First-principles data

compound; system; theory; remark; surface deformation energy [eV]; adsorbate deformation energy [eV]; interaction energy between the deformed adsorbate and the deformed surface [eV]; non-local van der Waals contribution to the adsorption energy [eV]; ΔE_ZPE on adsorption [eV]; maximum adsorbate vibrational wavenumber (harmonic approximation) [cm⁻¹]
SiCl₄ on bare alpha-Al₂O₃(1-102); non-dissociative adsorption, θ = 0.82 nm⁻²; r²SCAN+rVV10; a bond of the surface opens; 1.53; 2.99; -6.49; -0.49; 0.03; 848